Crystal & Space group & Theory & Result \\
\hline
Na2Sc6S9 & P-31m & r2SCAN & shear modulus of elasticity 36 GPa; elastic modulus (E) 89 GPa \\
LiMg$_2$AlS$_4$ & #31 & DD-r2SCANH & bandgap difference (lowest direct − fundamental, DD-r2SCANH) 0.00 eV \\